[HSE06 hybrid DFT] tetragonal Ca2O6RuTi (P4/mmm): magnetic moment per atom = 0.2 μB/atom
[DFT (PBE)] tetragonal BrOPr (P4/nmm) (remark: doubtful: the run may have ended in a false, metastable or unconverged electronic or spin state): magnetic moment per atom = 0.7 μB/atom